Calculated properties

Si$_3$C (P6$_3$mc, No. 186)
functional: r2SCAN+rVV10
formation energy from the elements: 0.28 eV atom⁻¹

NaSbS (P2$_1$/m, No. 11)
functional: HSE12s
calculated direct gap E$_g$,dir: 0.163 eV